YRhZn in P31m, neutral Rh antisite on the Y site, pure-element reservoirs, 27-atom supercell
functional: PET-MAD-S 1.6 (machine-learned potential)
E<sub>form</sub>: 2.60 eV

ZnInNO in Pca2<sub>1</sub>, neutral missing O atom, pure-element reservoirs, 32-atom supercell
functional: GGA-PBEsol
E<sub>form</sub>: 3.86 eV

Hf<sub>3</sub>C<sub>2</sub>Sb in P6<sub>3</sub>/mmc, neutral native C interstitial, pure-element reservoirs, 36-atom supercell
functional: r²SCAN
E<sub>form</sub>: 1.95 eV

Cs<sub>2</sub>PbCl<sub>2</sub>At<sub>2</sub> in I4/mmm, neutral interstitial H, pure-element reservoirs, 35-atom supercell
functional: r2SCAN+rVV10
remark: doubtful: it includes the strain energy of another functional's geometry
E<sub>form</sub>: 2.07 eV

Hf<sub>2</sub>RuSi<sub>2</sub> in C2/m, neutral missing Hf atom (15-fold site), pure-element reservoirs, 30-atom supercell
functional: optB88-vdW
remark: doubtful: it includes the strain energy of another functional's geometry
E<sub>form</sub>: 3.73 eV

TiW<sub>2</sub>Al<sub>5</sub> in P4/mmm, neutral missing Ti atom, pure-element reservoirs, 32-atom supercell
functional: MACE-MPA-0 (machine-learned potential)
E<sub>form</sub>: 1.83 eV

W<sub>3</sub>VS<sub>6</sub>Se<sub>2</sub> in Imm2, neutral Se antisite on the W site (next to 6 S), pure-element reservoirs, 24-atom supercell
functional: PET-OMAD-S (machine-learned potential)
remark: doubtful: it includes the strain energy of another functional's geometry
E<sub>form</sub>: 4.97 eV

La<sub>2</sub>O in P4/mmm, neutral missing O atom, lanthanum-rich, 24 atoms/cell
functional: r2SCAN+rVV10
E<sub>form</sub>: 0.69 eV

Ag3BiTe4 in C2/m, neutral Bi-on-Ag antisite (site 2 of 2), 24-atom cell, from the pure elements
functional: LDA
remark: doubtful: it includes the strain energy of another functional's geometry
E<sub>form</sub>: -0.90 eV

Ti<sub>4</sub>Si<sub>2</sub>CN in P-3m1, neutral N antisite on the C site, pure-element reservoirs, 32-atom supercell
functional: GGA-PBEsol
E<sub>form</sub>: -2.11 eV

Sr3NiAg in P-1, neutral Ni vacancy, 30-atom cell, from the pure elements
functional: r2SCAN+rVV10
E<sub>form</sub>: 0.36 eV

Ca<sub>2</sub>SnS<sub>4</sub> in Ama2, neutral Sn antisite on the Ca site (8-fold site), pure-element reservoirs, 28-atom supercell
functional: HSE
E<sub>form</sub>: 4.04 eV